First-principles data

We ran DFT (PBEsol) on a single adatom of Mo on Cu(100) with one quarter of its top-layer sites taken by Pd (remark: the same calculation in r2SCAN+rVV10 missed its lab check on metal adatoms; the added element's arrangement is assumed) and found that its adatom adsorption energy E_ads (gas-phase atom as zero, negative if bound) is -3.282 eV. We ran r2SCAN+rVV10 on an isolated Mo adatom on 2 ML of pseudomorphic Ag on Ru(0001) (remark: this method missed its lab check on metal adatoms; a lower site may have been missed; the adatom is metastable, as it's lower once it enters or rearranges the surface; the added element's arrangement is assumed) and found that its adatom adsorption energy E_ads (gas-phase atom as zero, negative if bound) is -2.034 eV. We ran r2SCAN+rVV10 on a single Mo adatom on Mo(110), with half a layer of O in threefold hollows (2×1) (remark: this method missed its lab check on metal adatoms; the adatom is metastable, as it's lower once it enters or rearranges the surface) and found that its adatom adsorption energy E_ads (gas-phase atom as zero, negative if bound) is -3.625 eV. We ran RPBE on Nb adatom on bare TiN(111), Ti-terminated (remark: the same calculation in r2SCAN+rVV10 missed its lab check on metal adatoms; the program warned about an electronic state; the slab's magnetism may be an artefact) and found that its adatom adsorption energy E_ads (gas-phase atom as zero, negative if bound) is -5.009 eV.